barium aluminum bismuth arsenide (Ba<sub>2</sub>AlBiAs) [No. 11]
functional: r²SCAN+rVV10
modulus of rigidity (G): 13.3 GPa
Young's modulus of elasticity: 34.1 GPa
ν: 0.28
mass per unit volume: 5.37 g/cm³
bulk modulus: 25.2 GPa
A^U: 0.48

SbAs3Te6 [P21/m]
functional: r²SCAN+rVV10 shifted to the HSE06 gap
refractive index n (λ → ∞): 5.01
electronic contribution to the dielectric constant: 25.1
refractive index n (λ = 589 nm): 5.33
zero-frequency electronic birefringence Δn(0): 1.232
Δn(589 nm): 1.464
absorption threshold for vertical transitions at α = 1 μm⁻¹: 0.82 eV

hexagonal CePd₂Al₃ [P6/mmm]
functional: r²SCAN
Al quadrupolar coupling constant C<sub>Q</sub> (absolute value): 6.10 MHz
max. NQR freq. (Al): 1.82 MHz

titanium rhodium hydride (Ti<sub>2</sub>Rh<sub>6</sub>H) [No. 225]
functional: r²SCAN
wavelength of the reflectance dip: 510 nm
dip reflectance: 62 %